DFT results

[TPSS] Zr3Pd2NiAl3 [P-62m] (remark: doubtful: it includes the strain energy of another functional's geometry): formation energy = -0.71 eV per atom
[HSE06] MgB2C2 [Pnnm], (001) surface, 6.9 Å film: calculated band gap = 1.91 eV